When the reaction Mo(CH2CHCH2)Cp(CO)2* → Mo(CH2CHCH)Cp(CO)2* + H* on Mo(110) precovered with 2.9 CH2CHCH2 per nm² (cell cross-section 1.75 nm^2) is calculated with rev-vdW-DF2 (remark: this method missed its lab check on clean surfaces' barriers; the layer rearranges into a higher form than its reference, and a lower one may exist; the search may have missed a lower arrangement of the layer; only an estimate, as no saddle converged), the saddle-point energy with respect to the gaseous reactant is -2.14 eV and the transition-state destabilization relative to the clean surface, both energies referenced to the gas (positive = less stable) is 2.25 eV.
We ran rev-vdW-DF2 on the reaction Ru(CO)5* → Ru(CO)4* + CO* on Ru(0001) precovered with 10.1 H per nm² (1.59 nm² cell) (remark: this method missed its lab check on clean surfaces' barriers; the search may have missed a lower arrangement of the layer) and found that its saddle-point energy with respect to the gaseous reactant is -3.74 eV and its transition-state destabilization relative to the clean surface, both energies referenced to the gas (positive = less stable) is 0.77 eV.
We ran optB88-vdW//rev-vdW-DF2 on scission of surface-bound Zn(C₂H₅)₂ into surface-bound Zn(C₂H₅) and C₂H₅ on Ir(111) predosed with F to 11.6 atoms/nm² (cell cross-section 1.03 nm^2) (remark: the same calculation in rev-vdW-DF2 missed its lab check on clean surfaces' barriers; a reactant or product has no intact minimum; further bonds break past the saddle) and found that its saddle-point energy with respect to the gaseous reactant is -3.00 eV.
When AlHI₂(ads) → AlHI(ads) + I(ads) on IrAl(110) with mixed Al/Ir termination is calculated with r2SCAN+rVV10//rev-vdW-DF2 (remark: the same calculation in rev-vdW-DF2 missed its lab check; the barrier may be too low, as DFT didn't follow the whole path), the saddle-point energy with respect to the gaseous reactant is -3.42 eV.
We ran RPBE//rev-vdW-DF2 on bond scission in SiH₃Br* yielding SiH₃* + Br* on TiSi₂(111) (Strukturbericht C54, Si-terminated, 17.6 preadsorbed Si* per nm²) (cell cross-section 1.36 nm^2) (remark: the layer has a lower arrangement that the search missed; the surface itself rearranges; counts from the reactant's rearranged layer; the search may have missed a lower arrangement of the layer) and found that its saddle-point energy with respect to the gaseous reactant is 0.78 eV.
We ran rev-vdW-DF2 on the reaction Rh(cod)(Cp)* → Rh(Cp)* + cod* on Rh(111) precovered with 5.1 O per nm² (1.57 nm² cell, cod: 1,5-cyclooctadiene) (remark: this method missed its lab check on clean surfaces' barriers; any barrier to entering the layer is left out; DFT didn't follow the whole path) and found that its saddle-point energy with respect to the gaseous reactant is 0.17 eV.